Simulation summary

Crystal; Space group; Case; Method; Remark; Result
Ca1 F1 H2 Rb1; P4/mmm, tetragonal; -; HSE06+BSE; -; "E_b (lowest direct exciton) 0.876 eV; E_opt (first bright exciton) 3.378 eV; refractive index n at 589 nm with electron-hole interaction 1.833"
Ag1 Be1 Cu1 S4 Si1; I-4, tetragonal; -; BEEF-vdW; -; "longitudinal sound velocity v_l (polycrystalline) 5.448 km s⁻¹; polycrystalline transverse sound velocity 2.824 km s⁻¹; Debye temperature from elastic constants 355.9 K"
Si7 Sn3; Imm2, orthorhombic; -; HSE06 hybrid DFT; -; calculated band-gap energy 0.00 eV
O9 Pb3 Sn1 Zr2; P3m1, trigonal; -; HSE06 hybrid DFT; -; calculated minimum direct band gap 4.198 eV
Mg1 Mo1 N2; P63/mmc, hexagonal; +1.6% equibiaxial strain in (11-20); HSE06 hybrid DFT; -; calculated band-gap energy 1.32 eV
NaBiHf2O6; R3; +3% uniaxial strain along [11-20]; DFT (PBEsol); -; "E_strained − E_unstrained 6.903 meV per atom; axial stress under uniaxial loading (tensile positive) 5.611 GPa"
In1 Ir1 Os1 Ti1; F-43m, cubic; -; PET-OMAD-S (machine-learned potential); -; enthalpy of formation -0.32 eV/atom
Pd2 Si2 Ti1 Zr1; P-4m2, tetragonal; -; r2SCAN meta-GGA; -; maximum zone-centre vibrational frequency of the computational cell 334.7 cm-1
Cu1 Ga2 Li1 Se4; I-42m, tetragonal; -; HSE06 hybrid DFT; -; calculated minimum direct band gap 1.604 eV
Hg2 Mg2 S1 Se1 Te2; Amm2, orthorhombic; -; DFT-LDA; -; calculated band-gap energy 0.24 eV
Al2 As1 In2 N3; Pm, monoclinic; -3% biaxial strain parallel to (001), zero out-of-plane strain; r2SCAN meta-GGA; without LO-TO splitting; highest phonon wavenumber at q = 0 (without LO–TO splitting) 702 cm-1
strontium monotelluride; P63/mmc, hexagonal; at p = 1.5 GPa; DFT-LDA; -; mean atomic volume 34.0 Å³/atom